First-principles data

Q: What does r²SCAN give for Ta6CrMo5 [Immm, No. 71] ((010)-plane biaxial strain: +1.5%)?
A: The lattice constant a is 4.586 Å, the lattice constant b is 6.314 Å, the lattice constant c is 13.78 Å, the density is 13.47 g/cm³, the mean distance to the nearest neighbour is 2.767 Å and the shortest distance from Cr to its first shell of neighbours is 2.761 Å.

Q: What does SCAN+rVV10 give for TcAgF6 [R-3, No. 148] (remark: doubtful: the average over energy may be far from the value at the Fermi level itself, and can even change the other way)?
A: The density of states within about 0.2 eV of the Fermi level is 1.696 states/eV per atom.